## InCo8 (#139)
r²SCAN results
wavelength (dip in reflectance): 430 nm
reflectance (dip in reflectance): 53 %

## lithium hexafluoroniobate (#148)
r²SCAN results
field gradient Vzz (Li): 0.00 ×10²¹ V/m²
field gradient Vzz (Nb): -0.32 ×10²¹ V/m²
field gradient's asymmetry (Nb): 0.00
quadrupole coupling size (Nb): 2.48 MHz
highest NQR line (Nb): 0.414 MHz
field gradient Vzz (F): 4.47 ×10²¹ V/m²

## Fr2PoBr2Cl4 (#139)
r2SCAN shifted to the HSE06 gap + SOC results
refractive index at 589 nm (across c): 2.12
refractive index at 589 nm (along c): 2.38

## ScLa3Te4 (#65)
r2SCAN+rVV10 results
states at Fermi level with spin-orbit coupling: 0.70 per eV per atom

## PoCl6F2 (P-1)
r2SCAN+rVV10 results
electron effective mass: 0.83 electron masses

## Bi2AgSbTe4 (#10)
r2SCAN+rVV10 results
plasma frequency: 6.19 eV
rms Fermi velocity: 10.0 ×10⁵ m/s
resistivity times mean free path: 14.0 ×10⁻¹⁶ Ω m²
lowest plasma frequency: 6.01 eV
highest plasma frequency: 6.50 eV
resistivity times mean free path along best axis: 13.0 ×10⁻¹⁶ Ω m²

## calcium ruthenium trioxide (#182)
r²SCAN results
mean spins with what they induce (Ru): 1.29 μB

## KCaUCl6 (P-31c)
r2SCAN+U results
magnetic moment: 0.33 μB per atom